Calculated properties

At the optPBE-vdW level, CsKTeBr4I2 (I-4m2, #119) shows a cell volume per atom of 39.8 Å3/atom.
At the MACE-MPA-0 (machine-learned potential) level, SrLaSi2 (Pmc21) shows a cell volume per atom of 26.3 Å3/atom.